Calculated properties

We ran rev-vdW-DF2//r²SCAN+rVV10 on the reaction RuO4 → RuO4* (between the inhibitors) at a full inhibitor layer of hexafluoroacetylacetone (enol) (bound by Hhfac → C5HO2F6* + ½ H2; 2.5 per nm²) on Ru(0001) (clean surface) (slab cell with a surface area of 1.57 nm²) (remark: not checked against measurements) and found that its reaction energy before product desorption, relative to the separated reactants is -2.54 eV. When the reaction MoCl5 → MoCl4* + Cl* at a full inhibitor layer of 1-octanethiol (bound by OctSH → C8H17S* + ½ H2; 5.9 per nm²), less one molecule per cell, on Mo(110) (clean surface) (slab cell with a surface area of 1.54 nm²) is calculated with optB88-vdW//r²SCAN+rVV10 (remark: not checked against measurements; its electronic state is in doubt; the inhibitors move aside, over an unknown barrier; the reference layer relaxed to a lower form), the reaction energy before product desorption, relative to the separated reactants is -2.85 eV.